Formula & Space group & Theory & Result \\
\hline
PbNaIF2 & I4mm, tetragonal & HSE06+D3 & atomic volume 21 Å³/atom \\
Sc3Pt4In & R-3m & DFT-r2SCAN & modulus of rigidity 31 GPa; Young's modulus 88 GPa \\
Ni2ZnF6 & P-31m, trigonal & r2SCAN+rVV10 & maximum atomic magnetic moment μ_max 1.71 μB; magnetization 0.00 T; ferromagnetic stabilization energy relative to the lowest competing magnetic order -1 meV per magnetic atom \\
KTcO5P & P4122, tetragonal & DFT-r2SCAN & crystal density 3.61 g/cm³; signed distance to the hull of all other phases (positive above) 22 meV per atom; E_coh 5.26 eV atom⁻¹ \\